When Ag<sub>16</sub>Ta<sub>15</sub>ReO<sub>48</sub> in R-3 is calculated with DFT (r2SCAN), the density ρ is 9.27 g/cm³, the energy relative to the most stable decomposition products is 33 meV per atom, the atomization energy per atom is 6.02 eV/atom and the electronic density of states at the Fermi level N(E<sub>F</sub>) is 0.00 per eV per atom.
We ran PET-MAD, by classical dynamics at 300 K on Y<sub>3</sub>BiTe<sub>2</sub> in Immm (temperature: 1200) and found that its linear thermal expansion coefficient at 300 K from molecular dynamics with a universal interatomic potential is 14.8 ×10⁻⁶ K⁻¹.